Calculated properties

We ran SCAN+rVV10 on CrMo3Fe2 (Amm2, orthorhombic) (remark: doubtful: it includes the strain energy of another functional's geometry) and found that its energy of mixing ΔE_mix (reference states: Cr2Fe and Mo2Fe, both in space group Fmmm) is -125.1 meV atom⁻¹.